DFT results

compound	system	functional	remark	mean number of Ru neighbours of Ta	mean number of Ta neighbours of Ta
amorphous Ru37Ta37N26	non-spin-polarized, neighbour cutoff = sum of covalent radii + 0.45 Å	r2SCAN	a learned potential made the glass	5.88	6.43